Simulation summary

Task: estimate the GGA-PBEsol result for Nb on the Mo site (NbMo) (6-fold site) in monoclinic WMo₉Ge₆ in C2 (1 in 18).
Answer: energy of substitution -0.38 eV

Task: estimate the DFT-LDA result for O on the F site (OF) (site 2 of 4) in tetragonal barium tetrafluorobromate in I4̄ (1 in 32) (remark: doubtful: it includes the strain energy of another functional's geometry).
Answer: energy of substitution 2.31 eV

Task: estimate the r2SCAN+rVV10 result for Ir on the Sb site (IrSb) in rhombohedral SnSb₂Te₄ in R3̄m (1 in 8).
Answer: energy of substitution 0.53 eV

Task: estimate the GGA-PBEsol result for Te on the P site (TeP) (site 2 of 6) in triclinic Ga₂B₂P₃Sb in P1 (1 in 12) (remark: doubtful).
Answer: energy of substitution 1.78 eV

Q: What does PET-OMat-S (machine-learned potential) give for Sb on the Se site (SbSe) (site 1 of 3) in rhombohedral Be₂Zn₅S₄Se₃ in R3m (1 in 9)?
A: The energy of substitution is 2.78 eV.

Task: estimate the r2SCAN-L result for W substituting for Zr in ZrTe in P-6m2 (1 in 18) (remark: doubtful: it includes the strain energy of another functional's geometry).
Answer: energy of substitution 4.31 eV

Task: estimate the optB88-vdW result for Sc on the Ta site (ScTa) in tetragonal TaW₂Mo in P4/mmm (1 in 8) (remark: doubtful: it includes the strain energy of another functional's geometry).
Answer: energy of substitution 0.84 eV

Task: estimate the HSE result for Zn substituting for Al in YIrAl4Si2 in P4/mmm (1 in 16) (remark: doubtful: it includes the strain energy of another functional's geometry).
Answer: energy of substitution 0.39 eV